First-principles data

compound & symmetry & system & theory & volume [Å3/atom] \\
\hline
orthorhombic CaSrHfTiO$_6$ & Pmm2 & - & PW91 & 13.3 \\
Pb2SnTiO6 & R3m & -1% biaxial strain in the (0001) plane & PET-OMAD-S (machine-learned potential) & 12.8 \\